DFT results

With HSE06 (on a learned potential's structures, which DFT didn't relax again where its forces were small, with any size correction from that potential's own relaxations, and in HSE06's lattice), we obtain for MgSn2O5 (magnesium tin oxide) in #63 (remark: here with no correction for the supercell's size) a V_O hopping barrier E_mig for the easiest percolating pathway at the HSE06 level of 0.63 eV. With HSE06 (on a learned potential's structures, which DFT didn't relax again where its forces were small, with any size correction from that potential's own relaxations, and in HSE06's lattice), we obtain for magnesium metaborate (MgB2O4) in #15 (remark: here with no correction for the supercell's size) a V_O hopping barrier E_mig for the easiest percolating pathway at the HSE06 level of 1.38 eV. Calculations on Zn2Ti3O8 (zinc titanium oxide) in #212 with HSE06 (on a learned potential's structures, which DFT didn't relax again where its forces were small, with any size correction from that potential's own relaxations, and in HSE06's lattice) (remark: here with no correction for the supercell's size) yield a V_O hopping barrier E_mig for the easiest percolating pathway at the HSE06 level of 0.82 eV.